First-principles data

orthorhombic CaMnF4 in Cmc21 | PBE | density: 3.27 g/cc | formation energy with respect to competing phases: 74 meV atom⁻¹ | cohesive energy of the solid: 4.79 eV atom⁻¹
LiNbO3-type gallium ferrite in R3c | r2SCAN+rVV10 | density: 5.89 g/cc | formation energy with respect to competing phases: 36 meV atom⁻¹ | cohesive energy of the solid: 5.21 eV atom⁻¹ [observed: FeGaO3 (phase not stated): density = 5.53 g/cm³ (Ga(2-x)Fe(x)O3 with x about 1, orthorhombic)]